Computed values

r²SCAN run on HgZnS2 [Pna21], (010) surface, 7.9 Å film finished: ionization energy = 6.2 eV
HSE run on V2Se3 [P21/m], (010) surface, 9.8 Å film (remark: doubtful: it includes the strain energy of another functional's geometry) finished: surface energy = 0.6 J/m²
HSE run on SrI4 [No. 2], neutral I vacancy (VI) (next to 2 I and 1 Sr), 30-atom supercell, Sr-rich conditions (remark: doubtful: it includes the strain energy of another functional's geometry) finished: formation energy = -0.2 eV
HISS+SOC run on CaSb2F12 [No. 2], two-dimensional crystal, 1 ML finished: ionization energy = 13.5 eV
GGA-PBEsol run on Pb4SeS3 [No. 65] finished: bulk modulus = 59 GPa
GGA-PBEsol run on CsCl-type RhIn, In-site Si (SiIn), dopant: Si, 12.5% finished: density of states within about 0.4 eV of the Fermi level = 0.578 states/eV per atom
HSE run on YZn2Ga2 [No. 139], (100) facet, t_film = 10.1 Å (remark: doubtful) finished: density of states within about 0.2 eV of the Fermi level = 0.435 states/eV per atom
Stillinger-Weber (force field) run on Cd3Hg4STe6 [No. 8] finished: shear modulus (Hill average) = 17.81 GPa, Young's modulus (Hill average) = 47.18 GPa, Poisson's ratio (Hill average) = 0.325, longitudinal speed of sound in a polycrystal = 3.111 km/s, transverse speed of sound in a polycrystal = 1.585 km/s, elastic Debye temperature = 165.8 K
HSE run on BaCuSb [No. 194], Sb-site Sn (SnSb), sublattice concentration 1/8 finished: calculated gap between filled and empty levels = 0.000 eV
r²SCAN run on Li4Sr3Ge2N6 [No. 12], neutral N vacancy (VN) (4-fold site), 45-atom supercell, elemental reference states finished: formation energy = 3.2 eV
MS0 run on LaWB4 [No. 65] finished: density of states within about 0.4 eV of the Fermi level = 0.133 states/eV per atom
mBEEF run on spinel zinc gallate, Ga-site Re (ReGa), dopant: Re, 25% finished: calculated widest gap near the Fermi level = 2.328 eV, calculated gap between filled and empty levels = 0.000 eV
GGA-PBEsol run on Mg3ZnIn2 [No. 123], (110) facet, t_film = 8.9 Å finished: density of states within about 0.2 eV of the Fermi level = 0.435 states/eV per atom
vdW-DF2 run on Ni3W [No. 221] finished: density of states within about 0.4 eV of the Fermi level = 1.496 states/eV per atom, spin polarisation near the Fermi level = 19.69 %, largest spin moment on one atom = 0.641 μB
GGA-PBEsol run on Ru8CoRhNi6 [No. 8] finished: formation energy = 0.1 eV per atom
AM05 run on Cd3Zn2SeTe4 [No. 22], Te-site Sb (SbTe) (next to 2 Cd and 2 Zn), sublattice concentration 1/12 (remark: doubtful: it includes the strain energy of another functional's geometry) finished: substitution energy = 1.6 eV
GGA-PBEsol run on CrRh4, thin (110)-oriented layer, slab thickness ca. 13 Å, Miller indices {210} in the underlying cubic lattice, Ir substitution at the outermost Rh positions finished: magnetic moment = 0.2 μB per atom
r²SCAN run on RuPt2Ni2Al5 [No. 99], (110) facet, t_film = 8.5 Å finished: density of states within about 0.2 eV of the Fermi level = 0.428 states/eV per atom
PET-OMat-S (machine-learned potential) run on W7Mo5 [C2/m] finished: bulk modulus = 275 GPa
rev-vdW-DF2 run on Nb3WSeTe7 [No. 8], Se-site As (AsSe), sublattice concentration 1/4 (remark: doubtful: it includes the strain energy of another functional's geometry) finished: substitution energy = 1.1 eV
optB86b-vdW run on Ag2In2Sn [P4/mbm] (remark: doubtful: it includes the strain energy of another functional's geometry) finished: formation energy = 0.0 eV per atom
r2SCAN+SOC run on Sc5PtAu4 [P4/mmm] finished: density of states within about 0.4 eV of the Fermi level = 0.701 states/eV per atom
r²SCAN run on A15 Mo3Pt [No. 223] finished: lattice constant a = 4.985 Å; vs expt.: a = 4.989 Å (A15)
r²SCAN run on YRuIrSi2 [No. 119], Ru-site Pd (PdRu), dopant: Pd, 11.1% finished: density of states within about 0.4 eV of the Fermi level = 0.334 states/eV per atom
r2SCAN+D3(BJ) run on PtS2O8 [No. 12], neutral Cu at an interstitial site (Cu_i), 33 atoms/cell finished: net spin moment of the cell = 1 μB, largest spin moment on one atom = 0.578 μB
GGA-PBEsol run on Au5Ag4 [No. 139], (100) facet, t_film = 8.6 Å finished: density of states within about 0.2 eV of the Fermi level = 0.324 states/eV per atom
r²SCAN run on LuMoO4Cl [No. 2], (001) facet, t_film = 13.0 Å finished: surface energy = 0.4 J/m²
r²SCAN run on HfTi2B4 [No. 71], Ti-site vanadium, sublattice concentration 1/10 finished: density of states within about 0.4 eV of the Fermi level = 0.300 states/eV per atom
r2SCAN+rVV10 run on PbSn5Se6 [No. 12] finished: volume = 27 Å³ per atom
WC run on cadmoselite (cadmium selenide), (10-10) facet, t_film = 14.9 Å finished: ionization energy = 5.7 eV; vs expt.: CdSe (P63mc): ionisation energy 6.65 eV
rVV10 run on SnZrBr6 [C2/m], In substituting for Sn, 1 in 4 finished: net spin moment of the cell = 0.994 μB, largest spin moment on one atom = 0.274 μB
r²SCAN run on MgAg5Zn [No. 123], neutral native Mg interstitial (Mg_i), 28 atoms/cell finished: density of states within about 0.4 eV of the Fermi level = 0.285 states/eV per atom